DFT results

* bare (110)-oriented molybdenum surface, surface Mo atom (bonded to 10 Mo, and to 2 C and O of the adsorbate; 0.1 Å above the adsorbate-free surface's top heavy atom) beside intact adsorbed 2,2,6,6-tetramethyl-3,5-heptanedione (enol), coverage 0.65 per nm²: RPBE ΔSCF on r²SCAN+rVV10 geometries (remark: its lab check passed, but had no case like this) Mo 3d5/2 core-level binding energy relative to EF (calibrated against one experimental peak) 227.75 eV, Mo 3d5/2 core-level shift with respect to the substrate line -0.15 eV
* hydroxylated monoclinic HfO2(001), with 7.6 bridging OH per nm², Mo atom (in MoO2; bonded to 2 O, and to 3 O of the surface) of the adsorbed product of the step O-H* + O-MoO2Cl* → (O)2MoO2* + HCl (earlier: MoO2Cl2 binds at O-H and loses Cl as HCl), coverage 0.95 per nm²: PBEsol ΔSCF on r²SCAN+rVV10 geometries (remark: its lab check passed, but had no case like this; its calibration, in a metal, may not carry over; the product may have lower forms; less sure, as electrons probably drifted into a level that the hole pulls down; functionals disagree widely; less sure for a transition metal in a compound) Mo 3d5/2 BE (vs. E_vac of the adsorbate-free surface, one-point calibration to experiment) 236.94 eV